Calculated properties

[r2SCAN] Heusler Ni2ZrIn, (110) face, Ni2ZrIn-terminated, with Ni2ZrIn beneath: tensile surface stress averaged over directions = 2.6 N/m
[r²SCAN+rVV10] In2TeS2 (space group I4_1md), (110) face, In-terminated, with a half layer of S and Te beneath, from the bulk band edges: ionization potential = 5.80 eV
[r2SCAN] monoclinic zirconium(IV) oxide, substitutional Hf on the Zr site next to substitutional Si on the Zr site: transition level above valence band (+1/0) = 0.14 eV, transition level above valence band (0/-1) = 3.94 eV
[r²SCAN on a learned potential's paths] RbCaFe4As4 (space group P4/mmm), As_i diffusion, path: the easiest: migration barrier = 0.89 eV